First-principles data

Within MEAM (force field), hexagonal close-packed Ir (-1% biaxial strain in the (0001) plane) is found to have a strain energy per atom of 7.756 meV per atom and a half-trace of the in-plane stress tensor (compression negative) of -9.022 GPa.
Within PET-OMat-S (machine-learned potential), W (No. 229) (-4.5% biaxial strain in the (001) plane, other dimensions held) is found to have a strain energy per atom of 159.1 meV per atom and a half-trace of the in-plane stress tensor (compression negative) of -39.15 GPa.
Within DFT-PBEsol, In3GaP2As2 (No. 8) (+1.5% biaxial strain in the (001) plane) is found to have a strain energy per atom of 3.363 meV per atom and a half-trace of the in-plane stress tensor (compression negative) of 1.503 GPa.
Co4Al3Si (No. 146) (+1.6% biaxial strain in the (0001) plane) was studied in DFT-PBEsol (remark: doubtful), where its strain energy per atom equals 6.068 meV per atom and its half-trace of the in-plane stress tensor (compression negative) equals 5.174 GPa.
InGaS2 (P-3m1) (+0.75% biaxial strain in the (0001) plane) was studied in PBE+D3(BJ), where its strain energy per atom equals 0.778 meV per atom and its half-trace of the in-plane stress tensor (compression negative) equals 0.778 GPa.
Within PET-OMat-S (machine-learned potential), TiCrN2 (No. 156) (+1.5% uniaxial strain along [0001]) is found to have a strain energy per atom of 1.651 meV per atom and a σ (uniaxial, tension positive) of 2.661 GPa.
InGa5N6 (No. 8) (+4.5% biaxial strain in the (001) plane, other dimensions held) was studied in PET-OMAD-S (machine-learned potential), where its strain energy per atom equals 54.10 meV per atom and its half-trace of the in-plane stress tensor (compression negative) equals 14.48 GPa.
Within SevenNet-0 (machine-learned potential), CdCuAl4O8 (No. 216) (+1% biaxial strain in the (001) plane) is found to have a strain energy per atom of 0.919 meV per atom and a half-trace of the in-plane stress tensor (compression negative) of 1.415 GPa.
Al3NP2 (No. 21) (-1% uniaxial strain along [100]) was studied in MACE-MPA-0 (machine-learned potential), where its strain energy per atom equals 0.378 meV per atom and its σ (uniaxial, tension positive) equals -0.721 GPa.
GaAl2N3 (P63mc) (+5.4% shear strain between [1-100] and [0001]) was studied in PET-MAD-S 1.6 (machine-learned potential), where its strain energy per atom equals 10.32 meV per atom and its τ equals 5.765 GPa.
Within AM05, ZnI2O6 (No. 4) (-1.5% biaxial strain in the (001) plane) (remark: doubtful: it relaxed to a cell whose proportions differ from the given one's by over 8%) is found to have a strain energy per atom of 1.537 meV per atom and a half-trace of the in-plane stress tensor (compression negative) of -1.172 GPa.
Pt3NiGe2Si2 (No. 6) (+0.8% biaxial strain in the (010) plane) was studied in SevenNet-0 (machine-learned potential), where its strain energy per atom equals 0.465 meV per atom and its half-trace of the in-plane stress tensor (compression negative) equals 0.627 GPa.
Within PET-OMat-S (machine-learned potential), TaNbMo2Ir4Si4 (Pm) (-0.8% biaxial strain in the (001) plane) is found to have a strain energy per atom of 2.375 meV per atom and a half-trace of the in-plane stress tensor (compression negative) of -3.320 GPa.
AgCrS2 (R3m) (+2% uniaxial strain along [0001], other dimensions held) was studied in PET-OMat-S (machine-learned potential), where its strain energy per atom equals 3.255 meV per atom and its σ (uniaxial, tension positive) equals 2.779 GPa.
TlSe-type In0.5Ga0.5Se (+1.5% biaxial strain in the (110) plane, other dimensions held) was studied in PET-OMat-S (machine-learned potential), where its strain energy per atom equals 2.482 meV per atom and its half-trace of the in-plane stress tensor (compression negative) equals 0.953 GPa.
ordered Ge0.3Si0.7 (No. 8) (-1.2% uniaxial strain along [100]) was studied in GFN1-xTB (tight binding), where its strain energy per atom equals 1.252 meV per atom and its σ (uniaxial, tension positive) equals -1.475 GPa.